Compound & Space group & Functional & Poisson's ratio (Hill) & Polycrystalline P-wave velocity [km/s] & Transverse sound velocity v$_{t}$ of the polycrystalline aggregate [km/s] & Debye temperature derived from elastic moduli [K] \\
\hline
Cu6Zn2N & Fm-3m & PBEsol & 0.378 & 4.965 & 2.203 & 327.9 \\